When CuCd2Sn3O6 (P4mm, no. 99) is calculated with r²SCAN+rVV10, the volume per atom is 16.1 Å3/atom.
When Pb3SnSe4 (I4/mmm, no. 139) is calculated with HSE06, the calculated band-gap energy is 0.19 eV.
We ran PBEsol+D3 on Ca2BiSbO6 (R-3) and found that its directionally averaged hole effective mass (harmonic mean) is 2.254 m₀.
We ran HSE06 on K5CuP2 (R-3m) (remark: doubtful) and found that its directionally averaged hole effective mass (harmonic mean) is 4.279 m₀.
We ran N12 on Li4UO5 (I4/m, no. 87) (+2.25% biaxial strain in the (001) plane) and found that its lowest zone-centre optic mode frequency (negative when imaginary) is 138.3 cm⁻¹, its mean electronic dielectric constant ε∞ is 4.163, its directionally averaged long-wavelength refractive index is 2.040 and its birefringence (ne − no) is 0.087.
We ran WC on Y2ZrO3 (P-3m1) and found that its density of states within about 0.2 eV of the Fermi energy is 0.411 states/eV per atom.
We ran HSE06 on Ca3Sc2O6 (I4/mmm, no. 139) and found that its calculated lowest direct band-gap energy E_dir is 4.416 eV.
When YTaO4 (P21, no. 4) is calculated with PBEsol, the lowest zone-centre optic mode frequency (negative when imaginary) is 123.8 cm⁻¹, the mean electronic dielectric constant ε∞ is 5.315 and the directionally averaged long-wavelength refractive index is 2.305.
When Zr8Cu2AsP (P4/m, no. 83) (at 20 GPa) is calculated with r2SCAN, the volume per atom is 16.9 Å3/atom.
When Ba6Bi3Se2 (I4/mmm) is calculated with PBEsol, the ΔEf is -1.16 eV atom⁻¹.
When ZrTiS4 (P2/m, no. 10) (+1.5% biaxial strain in the (100) plane) is calculated with HSE06+D3, the volume per atom is 21.8 Å3/atom.
We ran BLYP on La2Mo2Al2C (C2/m) (on the lattice of La2Fe2Al2C) and found that its density of states within about 0.2 eV of the Fermi energy is 0.856 states/eV per atom.
We ran GFN1-xTB (tight binding) on HfTi7O16 (P1, no. 1) (+1% uniaxial strain along [001]) (remark: doubtful) and found that its conduction-band effective mass is 3.40 m₀.
When HfMnC (P-62m) (-2.4% biaxial strain in the (0001) plane, other dimensions held) is calculated with OFR2, the density of states within about 0.2 eV of the Fermi energy is 0.506 states/eV per atom.
When Co3Cu (P-6m2, no. 187) is calculated with PET-OMat-S (machine-learned potential) (remark: without LO-TO splitting), the highest phonon wavenumber at q = 0 (without LO–TO splitting) is 277 cm⁻¹.
We ran r2SCAN on CoWF6 (R-3, no. 148) (on the lattice of CoCrF6) and found that its highest spin magnetic moment among all atomic sites is 2.687 Bohr magnetons.